Calculated properties

formula & space group & case & functional & result \\
\hline
CrIn3Al8Sb12 & P1 & (-411) surface & r2SCAN+rVV10 & E$_{surf}$ 0.69 J/m2 \\
stannite-type CuZn$_2$GaSe$_4$ & - & - & a fit to the RPA's screening (on r2SCAN's bands) & range-separation parameter of the model dielectric function 1.23 Å⁻¹ \\
hexagonal Ga$_4$SiC$_4$ & P6$_3$mc, no. 186 & - & DFT-HSE06 & computed band gap E$_g$ 1.69 eV \\
tetragonal MnCoGa & I4mm, no. 107 & (1 1 0) slab & DFT-r2SCAN & r²SCAN adsorption energy of H -0.31 eV; r²SCAN adsorption energy of S -1.57 eV; E$_{ads}$(H) − E$_{ads}$(S) (r2SCAN) 1.26 eV \\